Calculated properties

Co2Mn (P-3m1), (0001)-oriented surface, 17.9 Å slab | WC (remark: doubtful: it includes the strain energy of another functional's geometry) | E_surf: 2.5 J/m2
AlF4K, thin film exposing the (100) face, ~7 Å thick, indexed on the ordered crystal's axes, outermost F replaced by Cl | PBE+D4 | computed direct band gap: 5.128 eV